| compound | space group | case | theory | remark | result |
|---|---|---|---|---|---|
| SrRh2O4 (011) | Pmmn, orthorhombic | top layer half a layer of O, then Sr, from the bulk band edges | HSE | - | ionization energy 5.5 eV |
| Na2OsO4 (10-10) | P-62m, hexagonal | top layer O, then O and NaOs, from the bulk band edges | HSE | - | electron affinity 4.9 eV |
| As2O5 | P41212 | C on O's site, site 8b at 0.02 0.76 0.67 | r2SCAN with HSE06 band edges | further charges may be stable | transition level above valence band (0/-2) 3.10 eV; transition level below conduction band (0/-2) 0.59 eV |
| orthorhombic perovskite yttrium orthoscandate | - | Zr_Y defect | r2SCAN with HSE06 band edges | - | zero phonon line (hole capture at charge 0) 5.04 eV; relaxation energy (hole capture at charge 0) 1.31 eV; mean phonon energy (hole capture at charge 0) 55 meV; classical barrier to nonradiative capture (hole capture at charge 0) 2.67 eV; emission peak if radiative (hole capture at charge 0) 3.74 eV; emission width at 300 K (hole capture at charge 0) 0.71 eV |